Calculated properties

Crystal; Space group; Case; Functional; Lowest optical phonon frequency at Γ (imaginary shown as negative) [cm^-1]
AlNbO₄ (aluminum niobate); Cmmm; -; SevenNet-l3i5 (machine-learned potential); -90.62
Ca₂Hg₃Sn; R-3m; -; SevenNet-0 (machine-learned potential); -27.77
Ta₃W₄; I4mm; -; MACE-MPA-0 (machine-learned potential); 22.44
MgTi; R-3m; at the lattice parameters of MgHf; PBEsol; 108.7
SiC (silicon carbide); P6₃/mmc; under uniaxial strain of +2% in the [11-20] direction; CHGNet 0.3.0 (machine-learned potential); 211.5
Ruddlesden-Popper Sr2SnO4; I4/mmm; -1.2% biaxial strain in the (100) plane; rigid-ion Morse (force field); 91.36
C₈GeSi₇; P3m1; -; PET-OMat-S (machine-learned potential); 94.94
HgP₂; P4₃2₁2; -; PBEsol; 31.23
4H-germanium; -; biaxially strained by -2.4% in the (0001) plane; GFN1-xTB (tight binding); 39.68
LiBiCl6; R-3; -1% uniaxial strain along [0001]; PBEsol; 67.50
FeO₆OsSr₂; P4/mmm; -; PET-OMat-S (machine-learned potential); -85.88
Cu6InSn; Pmm2; -; PET-OMat-S (machine-learned potential); -44.37